According to r2SCAN meta-GGA, Hf₆PtBi in Pm-3 has a reflectivity for light of wavelength 450 nm of 49 %, a reflectivity for light of wavelength 550 nm of 62 %, a reflectivity for light of wavelength 633 nm of 68 % and a reflectivity for light of wavelength 650 nm of 68 %.
According to r2SCAN meta-GGA, Sc4PtGa12 in Im-3m has a reflectivity for light of wavelength 450 nm of 54 %, a reflectivity for light of wavelength 550 nm of 60 %, a reflectivity for light of wavelength 633 nm of 60 % and a reflectivity for light of wavelength 650 nm of 60 %.
According to r2SCAN meta-GGA, ScZr₄Ru₅ in P4/mmm has a reflectivity for light of wavelength 450 nm of 47 %, a reflectivity for light of wavelength 550 nm of 47 %, a reflectivity for light of wavelength 633 nm of 54 % and a reflectivity for light of wavelength 650 nm of 55 %.
At the r2SCAN+rVV10 level, Sr2GaBr in P21/m shows a reflectivity for light of wavelength 450 nm of 39 %, a reflectivity for light of wavelength 550 nm of 41 %, a reflectivity for light of wavelength 633 nm of 43 % and a reflectivity for light of wavelength 650 nm of 43 %.
According to r2SCAN meta-GGA, ordered AuSb₀.₅As₀.₅ in R-3m has a reflectivity for light of wavelength 450 nm of 75 %, a reflectivity for light of wavelength 550 nm of 75 %, a reflectivity for light of wavelength 633 nm of 81 % and a reflectivity for light of wavelength 650 nm of 81 %.
According to r2SCAN meta-GGA, Ag₃Au₄Ga in I4/mmm has a reflectivity for light of wavelength 450 nm of 54 %, a reflectivity for light of wavelength 550 nm of 72 %, a reflectivity for light of wavelength 633 nm of 82 % and a reflectivity for light of wavelength 650 nm of 84 %.
At the r2SCAN meta-GGA level, PaC in Fm-3m shows a reflectivity for light of wavelength 450 nm of 36 %, a reflectivity for light of wavelength 550 nm of 36 %, a reflectivity for light of wavelength 633 nm of 36 % and a reflectivity for light of wavelength 650 nm of 37 %.
According to r2SCAN meta-GGA, CaMg₉Rh₂ in I4₁/amd has a reflectivity for light of wavelength 450 nm of 68 %, a reflectivity for light of wavelength 550 nm of 68 %, a reflectivity for light of wavelength 633 nm of 69 % and a reflectivity for light of wavelength 650 nm of 69 %.
At the r2SCAN meta-GGA level, ZrRhCu₄ in F-43m shows a reflectivity for light of wavelength 450 nm of 57 %, a reflectivity for light of wavelength 550 nm of 60 %, a reflectivity for light of wavelength 633 nm of 53 % and a reflectivity for light of wavelength 650 nm of 51 %.
At the r2SCAN meta-GGA level, Ir2B3 in C2/m shows a reflectivity for light of wavelength 450 nm of 43 %, a reflectivity for light of wavelength 550 nm of 45 %, a reflectivity for light of wavelength 633 nm of 47 % and a reflectivity for light of wavelength 650 nm of 47 %.
According to r2SCAN meta-GGA, La₂Pt₄Zn₃In in P-4m2 has a reflectivity for light of wavelength 450 nm of 44 %, a reflectivity for light of wavelength 550 nm of 49 %, a reflectivity for light of wavelength 633 nm of 58 % and a reflectivity for light of wavelength 650 nm of 59 %.
At the r2SCAN meta-GGA level, Zr₆FeGe₂ in P-62m shows a reflectivity for light of wavelength 450 nm of 48 %, a reflectivity for light of wavelength 550 nm of 52 %, a reflectivity for light of wavelength 633 nm of 54 % and a reflectivity for light of wavelength 650 nm of 55 %.
At the r2SCAN meta-GGA level, La₂IrPt₃Ga₄ in P-4m2 shows a reflectivity for light of wavelength 450 nm of 49 %, a reflectivity for light of wavelength 550 nm of 52 %, a reflectivity for light of wavelength 633 nm of 52 % and a reflectivity for light of wavelength 650 nm of 53 %.
According to r2SCAN meta-GGA, Ni₂AuGa in P4/mmm has a reflectivity for light of wavelength 450 nm of 53 %, a reflectivity for light of wavelength 550 nm of 58 %, a reflectivity for light of wavelength 633 nm of 63 % and a reflectivity for light of wavelength 650 nm of 63 %.
According to r2SCAN meta-GGA, CaPt2Sn2 in P4/nmm has a reflectivity for light of wavelength 450 nm of 47 %, a reflectivity for light of wavelength 550 nm of 64 %, a reflectivity for light of wavelength 633 nm of 66 % and a reflectivity for light of wavelength 650 nm of 67 %.
At the r2SCAN meta-GGA level, Ca₂Ag₂Sn in P4/mbm shows a reflectivity for light of wavelength 450 nm of 56 %, a reflectivity for light of wavelength 550 nm of 56 %, a reflectivity for light of wavelength 633 nm of 61 % and a reflectivity for light of wavelength 650 nm of 63 %.